Computed values

reaction dmap* + CH3OH* → Hdmap* + CH3O* on Ni(111), Hdmap: 1-dimethylamino-2-propanol, dmap: 1-dimethylamino-2-propoxide | RPBE//rev-vdW-DF2 (remark: not checked against measurements) | reaction energy (each species adsorbed separately) 0.13 eV
a-InGaZnO4 slab with 6.9 surface OH per nm², reaction O-H* + Ru(EtCp)2 → O-Ru(EtCp)* + EtCpH (Ru(EtCp)2 = bis(ethylcyclopentadienyl)ruthenium) at a full inhibitor layer of butanethiol (bound by BuSH + OH* → C4H9S* + H2O; 5.2 per nm²), less one molecule per cell,, A = 1.16 nm² per cell | HSE06-D3(BJ)//r2SCAN+rVV10 (remark: not checked against measurements; a spectator ligand has slipped on or left its metal; one patch of a glass that a learned potential made; the reference layer relaxed to a lower form; the slab has a lower form) | reaction energy (from the separated reactants to the adsorbed products) 3.67 eV